DFT results

* amorphous InGaZnO4 with a low mass density of 5.53 g cm⁻³, H atom (neighbours Ga at 1.67 Å (which has 3 O), Zn at 1.77 Å (3 O); nearest O at 2.67 and 2.73 Å) at an O vacancy holding one H (charge +1; as H on metal; the missing O was bonded to 2 In, 1 Ga and 1 Zn; nearest metals Ga at 1.7 Å, Zn at 2.0 Å, In at 2.6 Å, In at 2.9 Å and Ga at 3.2 Å): r²SCAN (remark: such values missed their lab check, which had only other elements; a learned potential made the glass) C_Q (e²qQ/h) of ²H 0.075 MHz, EFG asymmetry parameter η 0.07